{"formula": "InAl2As3", "sg": "Cmc21", "xc": "r2SCAN meta-GGA", "mean atomic volume [A^3/atom]": 25}
{"formula": "Ca3GeO", "sg": "No. 166", "case": "(10-14) surface", "xc": "r2SCAN meta-GGA", "remark": "may be polar", "specific surface energy [J/m^2]": 0.9}
{"formula": "Ba3Ni2Ge2S3", "sg": "I4/mmm", "xc": "r2SCAN+rVV10", "net magnetization [μB/atom]": 0.0}
{"formula": "Ti4SnC3", "sg": "No. 194", "xc": "r2SCAN meta-GGA", "bulk modulus [GPa]": 186}
{"formula": "AgSb2Se6", "sg": "No. 162", "case": "(10-10) surface", "xc": "r2SCAN+rVV10", "remark": "perhaps lowered by a distortion", "specific surface energy [J/m^2]": 0.4}
{"formula": "KSr5Ni8Zn4Ge7As5", "sg": "No. 99", "xc": "r2SCAN meta-GGA", "net magnetization [μB/atom]": 0.0}
{"formula": "HgB4O7", "sg": "Pmn21", "xc": "HSE06 hybrid DFT", "computed band-gap energy [eV]": 3.5}
{"formula": "Zr36Ni11BiN12", "sg": "No. 25", "xc": "r2SCAN, Reuss's bound at 300 K", "Reuss bulk modulus K_R at 300 K (r2SCAN) [GPa]": 155.6}
{"formula": "Lu2ReSi3", "sg": "No. 194", "case": "He at an interstitial site (He_i)", "xc": "r2SCAN meta-GGA", "net cell magnetic moment change ΔM for one added He atom [Bohr magnetons]": 0.00}
{"formula": "Pd4Pt4Bi", "sg": "No. 139", "case": "(211) surface", "xc": "r2SCAN+rVV10", "WF [eV]": 4.9}
{"formula": "PaHfC2", "sg": "No. 166", "xc": "r2SCAN meta-GGA", "mean atomic volume [A^3/atom]": 15}
{"formula": "B20 PtAl", "sg": "P213", "case": "(210) surface", "xc": "r2SCAN meta-GGA", "WF [eV]": 4.6}